Simulation summary

When an O atom (in a molecule with no bond to the surface; bonded to H and C; donating an H bond to O) of intact adsorbed CF3COOH on amorphous SiO2 with 4.1 OH groups/nm² (θ = 0.69 nm⁻²) is calculated with r²SCAN on r²SCAN+rVV10 geometries (remark: one small patch, and a learned potential made the glass; the surface is metastable, as it has a lower form), the ground-state Bader charge of O is -1.24 e, the q_Bader(O) with the core hole (hole charge included) is -0.91 e and the Bader electron gain ΔN of the adsorbate in response to core ionization (overestimates the transferred charge) is 0.10.
We ran r²SCAN on r²SCAN+rVV10 geometries on a surface O atom (bonded to H, and to C of the adsorbate; donating an H bond to O; 0.2 Å below the adsorbate-free surface's top heavy atom) beside reacted HCHO (turned into CH3O2 (with OH from the slab, on Hf)) on amorphous HfO2 with 6.7 OH groups/nm² (θ = 0.84 nm⁻²) (remark: one small patch, and a learned potential made the glass; other products may be lower) and found that its ground-state Bader charge of O is -1.23 e and its q_Bader(O) with the core hole (hole charge included) is -0.79 e.
When the Ge_Zn defect in wurtzite zinc oxide (charge +2, atom: O with 1 Ge at 1.79 Å and 3 Zn at 2.11 to 2.13 Å, 1.8 Å from the defect) is calculated with DFT (r2SCAN), the ground-state Bader charge of O is -1.28 e and the shift in the QTAIM atomic charge of O from its value in the defect-free crystal is -0.01 e.
When a nearest-neighbor Hf_In–O_i pair in IGZO (P2/m) (Ga/Zn row ordering, q = +1, In site (neighbors: 6 O at 2.17–2.23 Å) plus O site (neighbors: 1 Ga at 1.94 Å, 3 In at 2.21–2.23 Å)) is calculated with DFT (r2SCAN), the Bader charge of one O atom 6.0 Å from the defect center is -1.30 e, the Bader charge of one O atom 6.1 Å from the defect center is -1.30 e and the Bader charge of one Ga atom 6.3 Å from the defect center is 1.89 e.
When the Sn_Al defect in corundum (alumina) (charge state -1) is calculated with DFT (r2SCAN), the ⟨q_Bader⟩ over 2 O atoms at 4.2 Å from the defect centre is -1.67 e.
We ran DFT (r2SCAN) on a nearest-neighbor C_O–V_O pair in ordered Hf0.5Zr0.5O2 (Pc) (polar orthorhombic structure, (001) planes alternately Hf and Zr, total charge +2, occupying the O positions bonded to 2 Hf (d = 2.04–2.14 Å) plus 1 Zr (d = 2.17 Å) and to 2 Zr (d = 2.03–2.16 Å) plus 1 Hf (d = 2.13 Å)) and found that its Bader charge of one O atom 4.1 Å from the defect center is -1.33 e, its Bader charge of one O atom 4.2 Å from the defect center is -1.33 e, its Bader charge of one O atom 5.3 Å from the defect center is -1.33 e and its Bader charge of one O atom 5.8 Å from the defect center is -1.32 e.
We ran DFT (r2SCAN) on the Pt_In defect in bixbyite indium oxide (Ia-3) (q = +1, In site (6 × O, 2.18 Å)) and found that its ⟨q_Bader⟩ over 6 O atoms at 2.0 Å from the defect centre is -1.13 e, its ⟨q_Bader⟩ over 6 In atoms at 3.4 Å from the defect centre is 1.92 e and its ⟨q_Bader⟩ over 4 In atoms at 3.8 Å from the defect centre is 1.93 e.
We ran DFT (r2SCAN) on a nearest-neighbor Sb_Sn–V_O pair in tetragonal rutile tin dioxide (charge state +1) (remark: the vacancy's electrons may be shared out unevenly) and found that its ⟨q_Bader⟩ over 2 O atoms at 3.2 Å from the defect centre is -1.27 e, its ⟨q_Bader⟩ over 2 O atoms at 3.7 Å from the defect centre is -1.27 e, its Bader charge of one O atom 4.0 Å from the defect center is -1.27 e and its Bader charge of one Sn atom 4.1 Å from the defect center is 2.57 e.